Calculated properties

1. Li8ZrO6 (R-3), +5.4% [11-20]/[1-100] shear strain: HSE06@PBE calculated smallest direct gap 7.131 eV